At the GGA-PBEsol level, Li₂SiN₂ in I4/mmm shows a density of 1.705 g/cm³, a mean distance to the nearest neighbour of 1.785 Å, a lattice constant a of 3.667 Å, a lattice constant c of 10.14 Å and a mean distance from the Si site to its 2 nearest neighbours of 1.604 Å. According to GGA-PBEsol, antifluorite potassium telluride has a density of 2.573 g/cm³, a mean distance to the nearest neighbour of 3.507 Å, a lattice constant a of 8.100 Å and a mean distance from the Te site to its 8 nearest neighbours of 3.507 Å. In the lab, it shows a density of 2.51 g/cm³ (fluorite, X-ray) and a = 8.152 Å (antifluorite).